formula, symmetry, functional, remark, E_f [eV/atom]
NbS6Sn2, #162, r2SCAN meta-GGA, doubtful: it includes the strain energy of another functional's geometry, -0.7
Ba2Mg2BiAsH2, P21/m, GGA-PBEsol, -, -0.7
Ag4AuCu2In2, #8, PET-OMat-S (machine-learned potential), -, 0.0
MoNi8V, #83, HSE06 hybrid DFT, -, 0.0